DFT results

Mo2VP3 in R32, no. 155; LAK (remark: doubtful: it includes the strain energy of another functional's geometry); alloy formation enthalpy from the P-6m2 parent compounds MoP and VP: -3.501 meV/atom
Cd2SrS3 in Immm; PBEsol; average electron effective mass: 0.14 m0